{"formula": "2H-MoSe2", "sg": "P63/mmc", "case": "interstitial Ti, in the growth that favours it most, with chemical potentials relative to the elements of -1.76 eV for Ti", "xc": "r²SCAN+rVV10 with HSE06 band edges", "remark": "a lower state may be missing; not checked against measurements", "defect formation energy of the +3 charge state for EF at the valence band edge [eV]": 1.50, "defect formation energy of the +2 charge state for EF at the valence band edge [eV]": 1.42, "defect formation energy of the +1 charge state for EF at the valence band edge [eV]": 2.36, "formation energy for EF in the middle of the band gap [eV]": 2.81}
{"formula": "amorphous oxide of In and Ga in the atomic ratio 1:1", "case": "O atom (bonded to 2 In and 2 Ga; 3.81 Å from the defect) at interstitial H (charge -1; as H on metal; nearest metals Ga at 1.6 Å, In at 2.0 Å, Ga at 2.7 Å, In at 2.7 Å and Ga at 3.3 Å)", "xc": "LAK on r²SCAN geometries", "remark": "such values missed their lab check; a learned potential made the glass; usually not the lowest form at this charge", "C_Q(¹⁷O) [MHz]": 3.33}
{"formula": "titanium-doped o-HfO₂ (Pbcn), dopant content 6.25% of cation sites", "case": "epitaxial constraint: polar phase (001), biaxial strain 0%, orientation of lowest energy for this phase, 1 SQS, Hf₃₀Ti₂O₆₄", "xc": "HSE06 on r²SCAN+rVV10 geometries", "remark": "not checked against measurements", "offset of the highest occupied level from that of the polar Pca2_1 film, aligned at the anions [eV]": -0.29, "conduction-band offset relative to the polar Pca21 film (anion-aligned) [eV]": 0.13}
{"formula": "wurtzite gallium mononitride", "case": "P_N-Hᵢ associate, M_tot = 1 μ_B at q = 0, M_tot = 0 μ_B at q = -1, metastable state at q = 0", "xc": "HISS", "remark": "one charge is never the lowest (negative U); this method missed its lab check", "(0/-) charge transition level above the VBM [eV]": 2.08, "(0/-) charge transition level below the CBM [eV]": 1.98}
{"formula": "Mo₃Si(110) surface reaction SiHI₂* → SiI₂* + H* (Si-terminated slab, 11.8 at./nm² of preadsorbed Si)", "case": "1.35 nm² of surface per periodic cell", "xc": "harmonic transition-state theory on optB88-vdW//rev-vdW-DF2", "remark": "the same calculation in rev-vdW-DF2 missed its lab check on clean surfaces' barriers; the surface itself rearranges; an adsorbed state may be short-lived", "log10 of the reverse rate constant in s⁻¹ at 300 °C, per site at unit coverages": 4.1}
{"formula": "zirconium replacing one host atom in the outermost plane of the tantalum (110) surface", "xc": "BEEF-vdW on rescaled rev-vdW-DF2 geometries", "remark": "the same calculation in rev-vdW-DF2 missed its lab check on pure metals", "substitutional formation energy E_form (Zr supplied by solid zirconium, Ta removed to solid tantalum) [eV]": -0.41, "impurity segregation energy, E(this site) − E(same site type 4.6 Å deep) [eV]": -0.92}
{"formula": "CuAu-I ordered GaInAs₂", "case": "Be_Ga-Te_As associate, In and Ga in alternate (001) planes (the real alloy is mostly random), charge 0, Cs symmetry, local vibrational mode: the 3rd highest of 3", "xc": "HSE06 at r²SCAN's lattice", "vibrational wavenumber in the harmonic approximation using a cell with 64 sites and a single k point [1/cm]": 375}
{"formula": "(010) β-Ga₂O₃ hydroxylated to 5.8 bridging and 5.8 terminal OH/nm²", "case": "reacted SiMe3Cl (split into C3H9Si (on O) and Cl (on Ga)), surface concentration Γ = 0.73 nm⁻²", "xc": "r²SCAN on r²SCAN+rVV10 geometries", "remark": "other products may be lower", "adsorption-induced vacuum level shift ΔE_vac (relative to the surface without adsorbate) [eV]": -0.12}
{"formula": "reaction AlCpI2* → AlI2* + (Cp)* on Al/Cu-terminated η2-CuAl(001) (axes b < c < a)", "xc": "optB88-vdW//rev-vdW-DF2", "remark": "this method puts whole depositions too far uphill; an adsorbate's ring lies on the surface, and has nearly left its metal", "reaction energy with each species adsorbed separately [eV]": 0.23}
{"formula": "one additional Ir atom in an H-free amorphous SiOC network with 9% C", "case": "ground-state site in each structural model, averaged over models", "xc": "HSE06 on r²SCAN geometries", "remark": "not checked against measurements; the glass is a bond-switching model", "(3+/2+) charge transition level above the VBM [eV]": 0.60, "(2+/+) charge transition level above the VBM [eV]": 0.96, "(+/0) charge transition level above the VBM [eV]": 3.18, "(0/-) charge transition level above the VBM [eV]": 3.36}
{"formula": "wurtzite zinc monoxide", "sg": "P6₃mc, no. 186", "case": "point defect Ir_Zn, charge +2, spin 1/2, about Cs symmetry, nucleus: O with 4 Zn at 1.94 to 1.98 Å, 3.93 Å from the atom with the most spin", "xc": "HSE", "remark": "sensitive to the k-mesh", "e²qQ/h for ¹⁷O [MHz]": 0.35, "quadrupole asymmetry parameter": 0.55, "N↑ − N↓ in the atom's Voronoi cell [electrons]": 0.005, "spin-up minus spin-down p occupation in the atom's PAW sphere [electrons]": 0.004}
{"formula": "2H-aluminium nitride", "case": "Hf_Al-Ti_Al associate, charge +1, spin 1/2, about Cs symmetry, nucleus: N with 3 Al at 1.88 to 1.93 Å, 1 Ti at 2.04 Å and 1 Hf at 2.90 Å, 2.04 Å from the atom with the most spin", "xc": "HSE", "¹⁴N HFC principal value Aii (lowest in magnitude) [MHz]": 1.36, "¹⁴N principal hyperfine coupling constant (middle by magnitude) [MHz]": -4.22, "A(¹⁴N) principal value (largest in magnitude) [MHz]": -4.45, "core contribution to A_iso(¹⁴N) [MHz]": -0.95}